Calculated properties

A Cr_In center in bixbyite In2O3 (charge +2, spin 1/2, on the In site with 6 O at a mean 2.19 Å, about C2 symmetry, nucleus: In with 6 O at 2.09 to 2.37 Å, 3.86 Å from the atom with the most spin, mean of 2 alike) was studied in HSE (remark: the isotropic part lacks core polarization), where its principal ¹¹⁵In hyperfine coupling constant of smallest magnitude equals 28.2 MHz, its intermediate-magnitude principal value of the ¹¹⁵In hyperfine tensor equals 28.5 MHz and its ¹¹⁵In hyperfine A-tensor eigenvalue with the largest absolute value equals 30.0 MHz.